Ag2O3 (space group Fdd2, no. 43) by PBEsol => electron effective mass m* 0.90 m0
MgGeSbAs (space group I212121, no. 24), 1/1 SL by r2SCAN => electron effective mass m* 0.08 m0
LaScAg2Cd2P4 (space group P3m1, no. 156), 1/1 SL by r2SCAN => electron effective mass m* 0.51 m0
Rb2Pb2AsBi (space group P3m1, no. 156) by vdW-DF => electron effective mass m* 0.38 m0
Ti2Ru3Bi2 (space group R3m, no. 160) by r2SCAN (remark: doubtful) => electron effective mass m* 0.79 m0
Na2SrSeS (space group P-3m1, no. 164), 2/2 SL by SOGGA => electron effective mass m* 0.24 m0
InBAl4P2Sb4 (space group Pmm2, no. 25), 1/1 SL by mTASK (remark: doubtful: the gap is so narrow that the bands may be inverted) => electron effective mass m* 0.29 m0
BaSr2TeSeS (space group P1, no. 1), 1/1 SL by PBEsol (remark: doubtful) => electron effective mass m* 0.39 m0
ScAlO3 (space group Pm-3m, no. 221) by r2SCAN => electron effective mass m* 0.64 m0
cubic CaGeO3 perovskite (space group Pm-3m) by LDA => electron effective mass m* 0.23 m0
Zn2SeS (space group P-4m2, no. 115), 2/2 SL by r²SCAN+D3(BJ) => electron effective mass m* 0.16 m0
Sr3Ca3SeTeS4 (space group P1, no. 1), 1/1 SL by r2SCAN (remark: doubtful) => electron effective mass m* 0.41 m0
SnGeSi6 (space group I-4), 1 + 1 superlattice by SCAN => electron effective mass m* 0.27 m0
AgAlGaS3Br (space group Cm, no. 8), 1/1 SL by r2SCAN => electron effective mass m* 0.25 m0
RbKCu2C4 (space group Pmmm, no. 47), 2/2 SL by HSE06 => electron effective mass m* 0.46 m0
MgHgCd2Se4 (space group P2221, no. 17), 2/2 SL by PBEsol => electron effective mass m* 0.06 m0
LiLuPdGe (space group F-43m, no. 216) by LDA (VWN) => electron effective mass m* 0.30 m0
wurtzite-derived Mg2SbN3 (space group Cmc21, no. 36) by PBEsol => electron effective mass m* 0.19 m0
SiGeO4 (space group P2221, no. 17), 4/4 SL by PBEsol => electron effective mass m* 0.81 m0
ReSSe (space group F-43m, no. 216) by PBEsol => electron effective mass m* 0.43 m0
LaCmBr3Cl3 (space group P-6), 1 + 1 superlattice by PBEsol (remark: doubtful) => electron effective mass m* 8.67 m0
Li2SiS3 (space group Cc) by TASK (remark: doubtful) => electron effective mass m* 0.51 m0
Na2SiO3 (space group Cmc21, no. 36) by r²SCAN+rVV10 => electron effective mass m* 0.47 m0
BeHgGe2As4 (space group I-4) by EV93 => electron effective mass m* 0.05 m0
Sn2ZnCdTe4 (space group P3m1, no. 156), 1/1 SL by r²SCAN+rVV10 (remark: doubtful: the gap is so narrow that the bands may be inverted) => electron effective mass m* 0.30 m0
In3P2As (space group I-4m2, no. 119) by r2SCAN => electron effective mass m* 0.05 m0
Al2SbAs (space group P-421m, no. 113), 2/2 SL by EV93 => electron effective mass m* 0.28 m0